Computed values

We ran r²SCAN+SOC on MoNb5Ti2 in #139 and found that its average DOS within approximately ±0.4 eV of the Fermi level is 1.386 states/eV per atom.